DFT results

At the r2SCAN meta-GGA level, NiAg2Sr2O2Se2 [No. 139] shows a hydrostatic pressure coefficient of the energy gap of -11.1 meV/GPa, a calculated band-gap deformation potential dE_g/d ln V of 0.79 eV, a calculated slope of the minimum direct gap vs. ln(V/V_0) of 1.00 eV, a d ln M/d ln V of 0.10 and a bulk modulus of 71.1 GPa.
At the r2SCAN+rVV10 level, Nb2NiSe5 [Cmcm] shows an interband ε_2 at 3 eV of 5.8 and an interband ε_2 at 5 eV of 9.1.
According to r2SCAN meta-GGA, Cr3W4V [No. 123] has a mean Bader atomic volume of vanadium of 9.9 Å^3, a mean Bader atomic volume of tungsten of 17.1 Å^3 and a mean Bader atomic volume of chromium of 10.8 Å^3.
According to r2SCAN meta-GGA, Cu2P3O9 [No. 63] has a P–O nearest-neighbor distance of 1.49 Å and a Cu–O nearest-neighbor distance of 1.99 Å.